Computed values

r2SCAN gives Zr36CoAu17C18 in Amm2, orthorhombic a volume of 17 Å³/atom.
r2SCAN gives Pt3AgSn4 in P-3m1, trigonal a shear modulus of 21 GPa and a Young's modulus of 60 GPa.
r2SCAN predicts that Hf6CN5 in C2/m, monoclinic has a volume of 12 Å³/atom.
r2SCAN+rVV10 gives the (10-10) surface plane of wurtzite MgTe in P63mc, hexagonal a surface energy of 0.4 J/m2.
r2SCAN+rVV10 predicts that the (112) surface plane of MoZn4In8Sn3Sb15Te in Pm, monoclinic has a surface energy of 0.6 J/m2.
r2SCAN gives the (001) surface of HfTaBi in P4/nmm (slab: large) an adsorption energy of H by r2SCAN of -0.52 eV.
r2SCAN+rVV10 gives CsNb2Ge2As2 in I4/mmm, tetragonal a shear modulus of 48 GPa and a Young's modulus of 119 GPa.
r2SCAN gives La5Mg in P4/mmm, tetragonal a formation energy of -0.1 eV/atom.
r2SCAN predicts that V3Re4Al in I4/mmm, tetragonal has a magnetic moment of 0.0 μB/atom.
r2SCAN+U gives LaMnSbO6 in P312, trigonal a bulk modulus of 150 GPa.
r2SCAN gives ZnHfO3 in R3c, rhombohedral a volume of 12 Å³/atom.
r2SCAN predicts that Ca6ZrO8 in Cmc21, orthorhombic has a formation energy of -3.3 eV/atom.